Calculated properties

PBEsol run on (11-20) Co4Cu3 surface (R-3m, #166), film 6.2 angstroms in thickness finished: surface energy γ = 2.5 J/m2